Compound	Symmetry	Theory	Result
NaAsTe$_2$	C2/c, No. 15	hybrid DFT (HSE06)	calculated band gap E$_g$ 1.1 eV
BaCd$_2$O$_3$	Pmmn, No. 59	r²SCAN+rVV10	E$_{form}$ -1.8 eV atom⁻¹